Simulation summary

Mg3CrPt12 (P4/mmm); r2SCAN; a 3.916 angstrom; cell parameter along the c axis 15.70 angstrom
RuPtNi2Si8 (P-1); r2SCAN; a 3.905 angstrom; b-axis lattice constant 6.785 angstrom; cell parameter along the c axis 6.818 angstrom
TiRh<sub>5</sub> (Cmmm), Mn<sub>Ti</sub> defect, 1 in 6; r2SCAN; a 3.801 angstrom; b-axis lattice constant 11.49 angstrom; cell parameter along the c axis 3.810 angstrom; mean distance between the dopant and its 12 nearest neighbours 2.701 angstrom; change in average atomic volume -0.159 %
Sc2VO5 (I-4), In substituting for V (4-fold site), 1 in 5; r2SCAN; a 7.768 angstrom; cell parameter along the c axis 14.56 angstrom; mean distance between the dopant and its 4 nearest neighbours 2.043 angstrom; change in average atomic volume -0.051 %
Ta<sub>7</sub>Mo (R-3m); r2SCAN; a 4.632 angstrom; cell parameter along the c axis 22.84 angstrom
Cd5ZnSe5Te (P3), As substituting for Se (site 2 of 3), 1 in 15; r2SCAN; a 7.470 angstrom; cell parameter along the c axis 7.113 angstrom; mean distance between the dopant and its 4 nearest neighbours 2.545 angstrom; change in average atomic volume -0.176 %
ordered MoS<sub>1.75</sub>Te<sub>0.25</sub> (Cm); r2SCAN+D3(BJ); a 26.03 angstrom; b-axis lattice constant 3.210 angstrom; cell parameter along the c axis 5.547 angstrom
PtTeCl2 (P21/m), Bi substituting for Pt, 1 in 8; r2SCAN+rVV10; a 7.393 angstrom; b-axis lattice constant 3.732 angstrom; cell parameter along the c axis 7.980 angstrom; mean distance between the dopant and its 5 nearest neighbours 2.817 angstrom; change in average atomic volume 2.035 %
LaGaSe2 (Pm), Te substituting for Se (next to 1 Ga), 8.33% Te; HSE06; a 4.238 angstrom; b-axis lattice constant 4.292 angstrom; cell parameter along the c axis 5.904 angstrom; average distance from the dopant site to its nearest neighbor 2.633 angstrom; change in average atomic volume 1.899 %
WRh3 (P63/mmc), Re substituting for W, 16.7% Re; r2SCAN; a 5.461 angstrom; cell parameter along the c axis 4.339 angstrom; mean distance between the dopant and its 12 nearest neighbours 2.697 angstrom; change in average atomic volume -0.217 %
ruthenium(III) iodide (P-31m); r2SCAN+rVV10; a 6.806 angstrom; cell parameter along the c axis 6.467 angstrom
HfCrRuAl (F-43m); PBEsol; a 6.226 angstrom; mass density 9.867 g/cm3; average nearest-neighbor distance ⟨d<sub>NN</sub>⟩ 2.696 angstrom; minimum interatomic distance 2.696 angstrom
Ba<sub>2</sub>AgZn<sub>3</sub>Sb<sub>4</sub> (C222), In<sub>Zn</sub> defect (4-fold site), 1 in 9; PBEsol; a 7.058 angstrom; b-axis lattice constant 7.139 angstrom; cell parameter along the c axis 10.37 angstrom; mean distance between the dopant and its 4 nearest neighbours 3.054 angstrom; change in average atomic volume 1.898 %
ordered W<sub>0.5</sub>Mo<sub>0.5</sub>Rh (Pmm2); r2SCAN; a 2.739 angstrom; b-axis lattice constant 4.415 angstrom; cell parameter along the c axis 4.813 angstrom
Hf2VS2Se4 (Cm); r2SCAN+D3(BJ); a 18.64 angstrom; b-axis lattice constant 3.607 angstrom; cell parameter along the c axis 6.062 angstrom; mass density 6.422 g/cm3; average nearest-neighbor distance ⟨d<sub>NN</sub>⟩ 2.518 angstrom; conventional-cell β 90.15 degrees
VRh<sub>6</sub>Al (P4/mmm); r2SCAN; a 5.362 angstrom; cell parameter along the c axis 3.765 angstrom